Task: estimate the ωB97M-V with measured sublimation enthalpies result for the reaction Ir(MeCp)(chd)(g) + 41/3 O2(g) → Ir(s) + 12 CO2(g) + 25/6 H2(g) + 10/3 H2O(g) (chd: 1,3-cyclohexadiene) (remark: this method missed its lab check).
Answer: reaction enthalpy at 298 K -58.11 eV